r2SCAN+D4 predicts that mitrofanovite Pt<sub>3</sub>Te<sub>4</sub> (R-3m) has a total magnetic moment per atom of 0.0 Bohr magnetons per atom.